Computed values

WC predicts that a (11-20) slab of SrAl2Si2 [P-3m1] (t_film = 12.5 Å) has a conduction band minimum below the vacuum level of 3.47 eV.
EAM (force field) predicts that Fe3Ni2 [C2/m] has an average volume per atom of 11.6 Å3/atom.
PET-OMat-S (machine-learned potential) gives Cd_In in chalcopyrite CuInSe2 [I-42d] (1 of 8 replaced) a substitution energy E_sub of 0.13 eV.
B3LYP gives Cu_i^× in HfZrSe4 [P-3m1] (supercell of 24 atoms) (remark: doubtful) a total spin magnetic moment of the cell of 0.500 μB and a maximum site-projected spin moment of 0.055 μB.